DFT results

Formula, Space group, Functional, Heat of formation [eV/atom]
HgSnS2, No. 123, MACE-MPA-0 (machine-learned potential), -0.20